Task: estimate the HSE result for Ba4IrBr3 (space group P2/c).
Answer: calculated band gap 0.00 eV